First-principles data

- ordered Sc₀.₇₅Al₀.₂₅N (space group No. 221): DFT (PBEsol) G_Hill 169.1 GPa, modulus of elasticity (Hill average) 402.9 GPa, excess enthalpy over a mechanical mixture of Fm3̄m ScN and Fm3̄m AlN 125.9 meV atom⁻¹, isotropic Poisson ratio (VRH) 0.192, longitudinal acoustic velocity (polycrystalline average) 10.20 km s⁻¹, polycrystalline shear wave velocity 6.298 km s⁻¹
- Ag₂In₂Se₃S (space group No. 5): SevenNet-0 (machine-learned potential) G_Hill 11.16 GPa, modulus of elasticity (Hill average) 30.85 GPa, max. Γ phonon freq. (computed cell) 269.6 1/cm, excess enthalpy over a mechanical mixture of I4̄2d AgInSe₂ and I4̄2d AgInS₂ 1.210 meV atom⁻¹, isotropic Poisson ratio (VRH) 0.382, longitudinal acoustic velocity (polycrystalline average) 3.331 km s⁻¹
- Fe₃CoNi₂ (space group No. 47): PET-OMat-S (machine-learned potential) G_Hill 62.76 GPa, modulus of elasticity (Hill average) 166.2 GPa
- ScCuTe₂ (space group No. 156): DFT (PBE) G_Hill 23.16 GPa, modulus of elasticity (Hill average) 60.91 GPa, single-crystal elastic constant C11 91.02 GPa, single-crystal elastic constant C12 40.77 GPa, single-crystal elastic constant C13 36.97 GPa
- InGaAlP₃ (space group No. 44): PET-OMat-S (machine-learned potential) G_Hill 40.64 GPa, modulus of elasticity (Hill average) 102.6 GPa
- Ti₂Pt₂GeSi (space group No. 160): MACE-MPA-0+D3(BJ) (machine-learned potential) G_Hill 58.88 GPa, modulus of elasticity (Hill average) 159.7 GPa, single-crystal elastic constant C11 266.6 GPa, single-crystal elastic constant C12 147.3 GPa, single-crystal elastic constant C13 140.4 GPa, single-crystal elastic constant C33 278.6 GPa
- Na₃TlTe₃ (space group No. 221): DFT (PBEsol) G_Hill 5.00 GPa, modulus of elasticity (Hill average) 14.07 GPa, single-crystal elastic constant C11 55.81 GPa, single-crystal elastic constant C12 10.46 GPa, single-crystal elastic constant C44 0.41 GPa, max. Γ phonon freq. (computed cell) 170.7 1/cm
- ordered Sc₀.₅In₀.₅N (space group No. 123): DFT (PBEsol) G_Hill 121.3 GPa, modulus of elasticity (Hill average) 301.3 GPa, single-crystal elastic constant C11 383.1 GPa, single-crystal elastic constant C12 82.25 GPa, single-crystal elastic constant C13 128.2 GPa
- Al₄SnSiO₁₀ (space group No. 38): MACE-MPA-0 (machine-learned potential) G_Hill 91.66 GPa, modulus of elasticity (Hill average) 237.7 GPa, max. Γ phonon freq. (computed cell) 893.0 1/cm, excess enthalpy over a mechanical mixture of Cmcm Al₂SiO₅ and Cmcm Al₂SnO₅ 14.04 meV atom⁻¹, isotropic Poisson ratio (VRH) 0.296, longitudinal acoustic velocity (polycrystalline average) 8.745 km s⁻¹
- TaMnIrAl (space group No. 216): SevenNet-l3i5 (machine-learned potential) G_Hill 20.61 GPa, modulus of elasticity (Hill average) 59.61 GPa, single-crystal elastic constant C11 187.0 GPa, single-crystal elastic constant C12 183.5 GPa, single-crystal elastic constant C44 60.61 GPa, isotropic Poisson ratio (VRH) 0.446
- HfZrSiGeO₈ (space group No. 119): MACE-MPA-0 (machine-learned potential) G_Hill 86.21 GPa, modulus of elasticity (Hill average) 226.2 GPa, single-crystal elastic constant C11 348.4 GPa, single-crystal elastic constant C12 72.73 GPa, single-crystal elastic constant C13 140.8 GPa, single-crystal elastic constant C33 432.0 GPa
- RhCoAl₂ (space group No. 123): PET-OMat-S (machine-learned potential) G_Hill 97.57 GPa, modulus of elasticity (Hill average) 248.0 GPa, single-crystal elastic constant C11 270.8 GPa, single-crystal elastic constant C12 140.0 GPa, single-crystal elastic constant C13 126.9 GPa, single-crystal elastic constant C33 293.7 GPa